First-principles data

According to r2SCAN+rVV10, RbRhBi3 in I4mm, #107 has a bulk elastic modulus of 59 GPa.

At the DFT-PBEsol level, Y2Os5P2 in P4/mmm, #123 shows a bulk elastic modulus of 214 GPa.

According to DFT-r2SCAN, Li4Bi2O5 in P-1 has a bulk elastic modulus of 56 GPa.

At the DFT-r2SCAN level, Sr3ZnAl4 in P63mc shows a bulk elastic modulus of 42 GPa.

At the r2SCAN+U level, GaCrSbO6 in P42nm, #102 shows a bulk elastic modulus of 230 GPa.

At the r2SCAN+U level, BaMo4(PO4)6 in P1, #1 shows a bulk elastic modulus of 61 GPa.

At the DFT-r2SCAN level, TiOF in P4/mmm, #123 shows a bulk elastic modulus of 202 GPa.

According to r2SCAN+rVV10, Ba2CdS3 in Pnma, #62 has a bulk elastic modulus of 47 GPa.

According to r2SCAN+U, V3O6(AsO4) in P-4m2, #115 has a bulk elastic modulus of 54 GPa.

At the DFT-r2SCAN level, TiAs in Fm-3m, #225 shows a bulk elastic modulus of 118 GPa.

According to r2SCAN+rVV10, Pd3Ge4 in R-3m has a bulk elastic modulus of 127 GPa.

At the r2SCAN+U level, Li2NiMn(PO4)2 in Pmc21, #26 shows a bulk elastic modulus of 100 GPa.

At the r2SCAN+rVV10 level, Sr3Ge2P4 in P21/c, #14 shows a bulk elastic modulus of 55 GPa.

According to DFT-r2SCAN, Cu13Al3 in Amm2, #38 has a bulk elastic modulus of 152 GPa.

According to DFT-r2SCAN, Co9Si4B2 in I-42m, #121 has a bulk elastic modulus of 238 GPa.

At the r2SCAN+rVV10 level, La4SbTe2 in I-42d, #122 shows a bulk elastic modulus of 62 GPa.

At the DFT-r2SCAN level, BaNi2Cu3 in P6/mmm, #191 shows a bulk elastic modulus of 97 GPa.

According to r2SCAN+rVV10, FeSi4P4 in P1 has a bulk elastic modulus of 123 GPa.

At the DFT-r2SCAN level, Ca5Ge3F in I4/mcm, #140 shows a bulk elastic modulus of 48 GPa.

According to r2SCAN+rVV10, ordered Cd0.8Zn0.2S in R3m, #160 has a bulk elastic modulus of 65 GPa.

At the r2SCAN+rVV10 level, beta-Li3PO4 in Pmn21, #31 shows a bulk elastic modulus of 80 GPa.

According to DFT-r2SCAN, Fe(SCN)2 in C2/m has a bulk elastic modulus of 19 GPa.

At the r2SCAN+rVV10 level, GeAsTe2 in P4/mmm, #123 shows a bulk elastic modulus of 61 GPa.

At the DFT-r2SCAN level, Mg6Cu16Si7 in Fm-3m shows a bulk elastic modulus of 123 GPa.

According to r2SCAN+U, LiV4O5F7 in P1, #1 has a bulk elastic modulus of 61 GPa.

According to DFT-r2SCAN, RaNb7O9 in P4/mmm, #123 has a bulk elastic modulus of 214 GPa.

At the r2SCAN+U level, BaMg2V2O8 in I41/acd shows a bulk elastic modulus of 93 GPa.

According to r2SCAN+U, Sr2Cu3O5 in Cmmm, #65 has a bulk elastic modulus of 115 GPa.

According to DFT-r2SCAN, Li8CaCd4 in I4/mmm, #139 has a bulk elastic modulus of 26 GPa.

According to DFT-r2SCAN, ordered ZnSe0.8S0.2 in R3m, #160 has a bulk elastic modulus of 67 GPa.

According to r2SCAN+rVV10, Ca3Ni2Sn7 in Cmmm, #65 has a bulk elastic modulus of 64 GPa.

At the DFT-r2SCAN level, HfNbB2 in Amm2, #38 shows a bulk elastic modulus of 233 GPa.